| compound | case | functional | remark | result |
|---|---|---|---|---|
| the aqueous cleavage of the Si-O bond of Si(OH)2-O in the ring Si(OH)2O(SiH2O) (a cluster model of strained SiO2) by OH⁻ with N(CH3)4⁺ | 3 further explicit waters, etchant at 1 mol/L, its parts already together, associative path | PBE0-D3(BJ)/SMD//B3LYP-D4 | this method missed its lab check | ΔG(separated reactants → reactant complex) at 25 °C -36.6 kJ mol⁻¹; ΔG(separated reactants → TS1) for Si-O formation with 2 H transfers at 25 °C 0.2 kJ mol⁻¹; Gibbs free energy change for forming the intermediate adduct from the separated reactants at 25 °C -53.2 kJ mol⁻¹; ΔG of TS2 vs. separated reactants (Si–O cleavage, 25 °C) -44.6 kJ mol⁻¹; relative Gibbs energy of the post-reaction complex (25 °C, separated reactants as zero) -126.0 kJ mol⁻¹ |
| aqueous cleavage of the Si-O bond of Si(OH)2F-OH by HO2⁻ (keeping its O-O bond) | 3 added explicit waters, c(etchant) = 1 mol/L, along the associative path | PBE0-D3(BJ)/SMD//B3LYP-D4 | this method missed its lab check | ΔG(separated reactants → reactant complex) at 25 °C -24.1 kJ mol⁻¹; G_rel of the 1st TS (forming Si–O bond, 25 °C, zero at separated reactants) 10.7 kJ mol⁻¹; Gibbs free energy change for forming the intermediate adduct from the separated reactants at 25 °C -16.2 kJ mol⁻¹; ΔG(separated reactants → TS2) for Si–O bond cleavage with transfer of hydrogen at 25 °C 36.9 kJ mol⁻¹; relative Gibbs energy of the post-reaction complex (25 °C, separated reactants as zero) -6.0 kJ mol⁻¹ |
| aqueous etch step in which water, assisted by NH3, cleaves the Si-Si bond of the Si cluster model Si(SiH3)2F-SiH3 | 3 added explicit waters, c(etchant) = 1 mol/L, along the associative path | PBE0-D3(BJ)/SMD//B3LYP-D4 | this method missed its lab check | ΔG(separated reactants → reactant complex) at 25 °C 23.4 kJ mol⁻¹; ΔG_TS1 referenced to the separate reactants (Si–O bond making and H transfer, T = 25 °C) 27.3 kJ mol⁻¹; free energy of intermediate 1 (adduct) at 25 °C with respect to the separated reactants 24.5 kJ mol⁻¹; ΔG(TS2, Si–Si cleavage) vs. separated reactants at 25 °C 47.6 kJ mol⁻¹; G_rel of intermediate 2 after bond scission and attachment of a new group to the center (25 °C, reference: separated reactants) 48.6 kJ mol⁻¹; relative Gibbs energy of the post-reaction complex (25 °C, separated reactants as zero) -68.2 kJ mol⁻¹ |
| the aqueous cleavage of the Si-N bond of Si(SiH3)2(NH2)-NHSiH3 (a cluster model of silicon-rich nitride) by water (helped by H3PO4) | 3 further explicit waters, etchant at 1 mol/L, associative path | ωB97M-V/SMD//B3LYP-D4 | this method missed its lab check | ΔG(separated reactants → reactant complex) at 25 °C 1.2 kJ mol⁻¹; free energy of intermediate 1 (adduct) at 25 °C with respect to the separated reactants -9.5 kJ mol⁻¹; relative Gibbs energy of TS2 (hydrogen transfer, 25 °C, separated reactants as zero) 4.7 kJ mol⁻¹; Gibbs free energy of the second intermediate (adduct) relative to the separated reactants at 25 °C -26.4 kJ mol⁻¹; Gibbs energy of the third activated complex (Si-O bond forming) minus the summed Gibbs energies of the individual reactants at 25 °C 9.4 kJ mol⁻¹; relative Gibbs energy of intermediate 3 (adduct, 25 °C, separated reactants = 0) 4.1 kJ mol⁻¹ |
| the aqueous cleavage of the Zr-N bond of ZrF3-NH2 (a cluster model of the oxidised surface of a nitride of Zr) by acid hydrolysis with H3O⁺ | 3 further explicit waters, etchant at 1 mol/L, hydrolysis | PBE0-D3(BJ)/SMD//B3LYP-D4 | this method missed its lab check; includes the metal's uptake of water; the metal may hold too few waters | ΔG(separated reactants → reactant complex) at 25 °C -132.1 kJ mol⁻¹; relative free energy of the transition state with respect to the separated reactants, Zr-N scission and H transfer at 25 °C -80.5 kJ mol⁻¹; relative Gibbs energy of the post-reaction complex (25 °C, separated reactants as zero) -153.8 kJ mol⁻¹ |
| aqueous H2O2/F⁻ oxidation of the Si-C bond in Si(OH)F2-CH3 (a SiCOH low-k cluster model) | stepwise oxidation by 1 molar preassociated etchant with 3 added explicit waters | ωB97M-V/C-PCM//B3LYP-D4 | this method missed its lab check | ΔG(separated reactants → reactant complex) at 25 °C 10.0 kJ mol⁻¹; ΔG_TS1 referenced to the separate reactants (Si–O bond making and H transfer, T = 25 °C) 32.1 kJ mol⁻¹; Gibbs free energy change for forming the intermediate adduct from the separated reactants at 25 °C 25.8 kJ mol⁻¹; relative Gibbs energy of the post-reaction complex (25 °C, separated reactants as zero) -341.0 kJ mol⁻¹ |
| aqueous cleavage of the Si-O bond of Si(OH)3-OAs(OH)2 (a cluster model of arsenic-doped oxide) by water (helped by NH3) | 3 added explicit waters, c(etchant) = 1 mol/L, along the associative path | LC-ωPBE-D3(BJ)/SMD//B3LYP-D4 | this method missed its lab check | ΔG(separated reactants → reactant complex) at 25 °C 8.4 kJ mol⁻¹; ΔG_TS1 referenced to the separate reactants (Si–O bond making and H transfer, T = 25 °C) 57.5 kJ mol⁻¹; Gibbs free energy change for forming the intermediate adduct from the separated reactants at 25 °C 38.8 kJ mol⁻¹; ΔG of TS2 vs. separated reactants (Si–O cleavage, 25 °C) 55.5 kJ mol⁻¹; relative Gibbs energy of the post-reaction complex (25 °C, separated reactants as zero) 16.3 kJ mol⁻¹ |
| aqueous-phase reaction in which the HO2⁻ anion oxidizes the Si-H bond of a Si(SiH3)3-H cluster used to model silicon | etchant conc. 1 M, single-step oxidation, 6 added explicit H₂O | r2SCAN-D4/SMD//B3LYP-D4 | this method missed its lab check | ΔG(separated reactants → reactant complex) at 25 °C 21.0 kJ mol⁻¹; relative free energy of the TS (Si-H and O-O cleavage with Si-O and H-O formation, separated reactants = 0, 25 °C) 54.6 kJ mol⁻¹; relative Gibbs energy of the post-reaction complex (25 °C, separated reactants as zero) -399.2 kJ mol⁻¹ |
| the aqueous cleavage of the Ge-Ge bond of GeH(GeH3)(OH)-GeH3 (a cluster model of germanium) by acid hydrolysis with H3O⁺ | 3 further explicit waters, etchant at 1 mol/L, direct path with no adduct | ωB97M-V/C-PCM//B3LYP-D4 | this method missed its lab check; probably too high, as the hydronium must stay beside the bond | ΔG(separated reactants → reactant complex) at 25 °C 27.1 kJ mol⁻¹; free energy of the activated complex relative to the isolated reactants, Ge-O bond forming as the Ge-Ge bond breaks with H transfer, 25 °C 188.2 kJ mol⁻¹; relative Gibbs energy of the post-reaction complex (25 °C, separated reactants as zero) 38.9 kJ mol⁻¹ |
| SiH2(SiH3)-H + F⁻ + NH4⁺ (aq), Si-H bond cleavage (Si cluster) | 1 M pre-complexed etchant, +3 explicit H2O, associative route | r2SCAN-D4/SMD//B3LYP-D4 | this method missed its lab check | ΔG(separated reactants → reactant complex) at 25 °C 30.2 kJ mol⁻¹; G_rel of the 1st TS (forming Si–F bond, 25 °C, zero at separated reactants) 64.4 kJ mol⁻¹; Gibbs free energy change for forming the intermediate adduct from the separated reactants at 25 °C 61.8 kJ mol⁻¹; Gibbs energy change from the separated reactants to transition state 2 (Si–H bond scission accompanied by hydrogen transfer) at 25 °C 79.4 kJ mol⁻¹; relative Gibbs energy of the post-reaction complex (25 °C, separated reactants as zero) -16.6 kJ mol⁻¹ |
| the aqueous cleavage of the Al-P bond of AlCl2(H2O)-PH2 (a cluster model of AlP) by water | 3 further explicit waters, in pure water, hydrolysis | ωB97M-V/C-PCM//B3LYP-D4 | this method missed its lab check; includes the metal's uptake of water; the metal may hold too few waters | ΔG(separated reactants → reactant complex) at 25 °C -15.3 kJ mol⁻¹; ΔG‡ of the first step (H transfer) measured from the separated reactants at 25 °C 22.1 kJ mol⁻¹; G(intermediate) − G(separated reactants) at 25 °C (bond intact, no new metal-bound group other than water) -83.1 kJ mol⁻¹; ΔG of TS2 vs. separated reactants (Al–P cleavage, 25 °C) -72.1 kJ mol⁻¹; relative Gibbs energy of the post-reaction complex (25 °C, separated reactants as zero) -98.0 kJ mol⁻¹ |
| aqueous etch step in which H2O cleaves the Ge-Ge bond of Ge(GeH3)2(OH)-GeH3 (cluster model of Ge) with assistance from H3PO4 | 3 more waters included explicitly, 1 mol dm⁻³ etchant, proceeds directly with no adduct | LC-ωPBE-D3(BJ)/SMD//B3LYP-D4 | this method missed its lab check | ΔG(separated reactants → reactant complex) at 25 °C 19.3 kJ mol⁻¹; Gibbs energy of the first transition state relative to the separated reactants, Ge-O forms, Ge-Ge breaks and 2 H transfers, 25 °C 155.4 kJ mol⁻¹; Gibbs energy with respect to the infinitely separated reactants of the intermediate with the bond cleaved and a new group attached to the centre at 25 °C 151.5 kJ mol⁻¹; relative Gibbs energy of the post-reaction complex (25 °C, separated reactants as zero) 14.3 kJ mol⁻¹ |
| cleavage of the Ga–N bond by HF in water for the Ga(OH)2(H2O)-NH2 cluster model of GaN | microsolvated by 3 extra waters, 1 mol/L etchant, metal binds the entering ligand first | ωB97M-V/C-PCM//B3LYP-D4 | this method missed its lab check; includes the metal's uptake of water; the metal may hold too few waters | ΔG(separated reactants → reactant complex) at 25 °C -0.7 kJ mol⁻¹ |
| the aqueous oxidation of the Si-H bond of SiH(GeH3)2-H (a cluster model of SiGe) by H2O2 with NH3 | 3 further explicit waters, etchant at 1 mol/L, its parts already together, multistep oxidation | ωB97M-V/SMD//B3LYP-D4 | this method missed its lab check | ΔG(separated reactants → reactant complex) at 25 °C 27.3 kJ mol⁻¹; ΔG_TS1 referenced to the separate reactants (Si–O bond making and H transfer, T = 25 °C) 59.3 kJ mol⁻¹; Gibbs free energy change for forming the intermediate adduct from the separated reactants at 25 °C 50.6 kJ mol⁻¹; relative Gibbs energy of TS2 at 25 °C (forming H–O, breaking Si–H and O–O, separated reactants = 0) 118.0 kJ mol⁻¹; relative Gibbs energy of the post-reaction complex (25 °C, separated reactants as zero) -383.4 kJ mol⁻¹ |
| the aqueous cleavage of the Si-O bond of Si(OSiH3)2(O⁻)-OSiH3 (a cluster model of SiO2 in an alkali) by water | 3 further explicit waters, in pure water, associative path | ωB97M-V/SMD//B3LYP-D4 | this method missed its lab check | ΔG(separated reactants → reactant complex) at 25 °C -19.2 kJ mol⁻¹; ΔG_TS1 referenced to the separate reactants (Si–O bond making and H transfer, T = 25 °C) 49.4 kJ mol⁻¹; Gibbs free energy change for forming the intermediate adduct from the separated reactants at 25 °C 4.7 kJ mol⁻¹; ΔG of TS2 vs. separated reactants (Si–O cleavage, 25 °C) 33.4 kJ mol⁻¹; relative Gibbs energy of the post-reaction complex (25 °C, separated reactants as zero) -6.7 kJ mol⁻¹ |
| H3O⁺-assisted Si–O bond scission by HF in the titanium silicate cluster SiF3-OTi(OH)3 in water | 1 M pre-complexed etchant, +3 explicit H2O, associative route | LC-ωPBE-D3(BJ)/SMD//B3LYP-D4 | this method missed its lab check; includes the metal's uptake of water; the metal may hold too few waters; forms with a further bridge, which can be much lower, were left out | ΔG(separated reactants → reactant complex) at 25 °C -4.4 kJ mol⁻¹; ΔG(separated reactants → TS1) for Si-F formation with 2 H transfers at 25 °C 9.1 kJ mol⁻¹; free energy of intermediate 1 (adduct) at 25 °C with respect to the separated reactants -27.3 kJ mol⁻¹; ΔG_TS2 relative to the free reactants (Si-O bond forming, T = 25 °C) -5.2 kJ mol⁻¹; Gibbs free energy of the second intermediate (adduct) relative to the separated reactants at 25 °C -29.3 kJ mol⁻¹; Gibbs free energy change from the isolated reactants to the third transition state (coupled Si-O cleavage and H transfer) at 25 °C 2.4 kJ mol⁻¹ |
| aqueous cleavage of the Sn-O bond of Sn(OH)3-OGa(OH)2(H2O) (a cluster model of an oxide of In, Ga, Zn or Sn, such as IGZO or ITO) by acid hydrolysis with H3O⁺ | 3 additional explicit water molecules, 1 M etchant, hydrolysis | r2SCAN-D4/SMD//B3LYP-D4 | this method missed its lab check; includes the metal's uptake of water; the metal may hold too few waters; forms with a further bridge, which can be much lower, were left out | ΔG(separated reactants → reactant complex) at 25 °C -85.5 kJ mol⁻¹; activation free energy ΔG‡ for breaking the Sn-O bond at 25 °C (referenced to infinitely separated reactants) -37.8 kJ mol⁻¹ |
| aqueous cleavage of the Si-O bond of Si(OH)3-OPO(OH)2 (a cluster model of phosphosilicate glass) by two HF | 1 M pre-complexed etchant, +3 explicit H2O, associative route | ωB97M-V/SMD//B3LYP-D4 | this method missed its lab check | ΔG(separated reactants → reactant complex) at 25 °C -2.2 kJ mol⁻¹; ΔG_TS1 referenced to the separate reactants (Si–F bond making and H transfer, T = 25 °C) 26.5 kJ mol⁻¹; Gibbs free energy change for forming the intermediate adduct from the separated reactants at 25 °C -14.9 kJ mol⁻¹; ΔG of TS2 vs. separated reactants (Si–O cleavage, 25 °C) 5.1 kJ mol⁻¹; relative Gibbs energy of the post-reaction complex (25 °C, separated reactants as zero) -29.0 kJ mol⁻¹ |
| aqueous F⁻ attack on cluster-modeled low-k organosilicate (Si(CH3)(OH)2-OSiH3) with Si-O bond rupture | no explicit water beyond the model, etchant concentration 1 mol·L⁻¹, associative mechanism | LC-ωPBE-D3(BJ)/SMD//B3LYP-D4 | this method missed its lab check; with so few waters the separated reactants lie too high, so the etchant seems too reactive | ΔG(separated reactants → reactant complex) at 25 °C -34.7 kJ mol⁻¹; G_rel of the 1st TS (forming Si–F bond, 25 °C, zero at separated reactants) -1.1 kJ mol⁻¹; Gibbs free energy change for forming the intermediate adduct from the separated reactants at 25 °C -22.1 kJ mol⁻¹; ΔG of TS2 vs. separated reactants (Si–O cleavage, 25 °C) 7.8 kJ mol⁻¹; relative Gibbs energy of the post-reaction complex (25 °C, separated reactants as zero) -22.0 kJ mol⁻¹ |
| Si–Ge bond scission in SiH2(OH)-GeH3, a molecular model of SiGe, via acidic hydrolysis with H3O⁺ in water | 3 more waters included explicitly, 1 mol dm⁻³ etchant, proceeds directly with no adduct | ωB97M-V/C-PCM//B3LYP-D4 | this method missed its lab check; probably too high, as the hydronium must stay beside the bond | ΔG(separated reactants → reactant complex) at 25 °C 37.7 kJ mol⁻¹; free energy of activation for the first step (Si–O bond formation with Si–Ge bond scission and H transfer) measured from the separated reactants at 25 °C 148.0 kJ mol⁻¹; Gibbs energy with respect to the infinitely separated reactants of the intermediate with the bond cleaved and a new group attached to the centre at 25 °C 131.6 kJ mol⁻¹; relative Gibbs energy of the post-reaction complex (25 °C, separated reactants as zero) -39.7 kJ mol⁻¹ |
| the aqueous cleavage of the Hf-N bond of Hf(OH)3-NHHf(OH)3 (a cluster model of the oxidised surface of a nitride of Hf) by water | 3 further explicit waters, in pure water, hydrolysis | r2SCAN-D4/SMD//B3LYP-D4 | this method missed its lab check; includes the metal's uptake of water; the metal may hold too few waters; forms with a further bridge, which can be much lower, were left out | ΔG(separated reactants → reactant complex) at 25 °C -171.0 kJ mol⁻¹; activation free energy ΔG‡ for breaking the Hf-N bond at 25 °C (referenced to infinitely separated reactants) -110.0 kJ mol⁻¹; relative Gibbs energy of the post-reaction complex (25 °C, separated reactants as zero) -205.3 kJ mol⁻¹ |
| reaction in water of the OH⁻ anion with the silicon nitride model compound SiF3-N(SiH3)2 to break the Si–N bond | 2 added explicit waters, c(etchant) = 1 mol/L, along the associative path | r2SCAN-D4/SMD//B3LYP-D4 | this method missed its lab check | ΔG(separated reactants → reactant complex) at 25 °C 32.8 kJ mol⁻¹; Gibbs free energy change for forming the intermediate adduct from the separated reactants at 25 °C -87.0 kJ mol⁻¹; G_rel of the second TS (Si–N bond rupture with 2 H transfers, 25 °C, isolated reactants = 0) -18.9 kJ mol⁻¹; relative Gibbs energy of the post-reaction complex (25 °C, separated reactants as zero) -107.3 kJ mol⁻¹ |
| the aqueous oxidation of the Si-H bond of Si(SiH3)2F-H (a cluster model of silicon) by H2O2 with NH3 | 3 further explicit waters, etchant at 1 mol/L, its parts already together, multistep oxidation | ωB97M-V/SMD//B3LYP-D4 | this method missed its lab check | ΔG(separated reactants → reactant complex) at 25 °C 21.5 kJ mol⁻¹; Gibbs free energy change for forming the intermediate adduct from the separated reactants at 25 °C 0.9 kJ mol⁻¹; relative Gibbs energy of the post-reaction complex (25 °C, separated reactants as zero) -422.1 kJ mol⁻¹ |
| the aqueous cleavage of the Al-N bond of Al(OH)2(H2O)-NHAl(OH)2(H2O) (a cluster model of AlN) by H3PO4 | 3 further explicit waters, etchant at 1 mol/L, a path on which the metal first binds the new group | ωB97M-V/SMD//B3LYP-D4 | this method missed its lab check; includes the metal's uptake of water; the metal may hold too few waters; forms with a further bridge, which can be much lower, were left out | ΔG(separated reactants → reactant complex) at 25 °C -31.7 kJ mol⁻¹; G_rel of the 1st TS (forming Al–O bond, 25 °C, zero at separated reactants) -12.8 kJ mol⁻¹; relative Gibbs energy of the post-reaction complex (25 °C, separated reactants as zero) -110.0 kJ mol⁻¹ |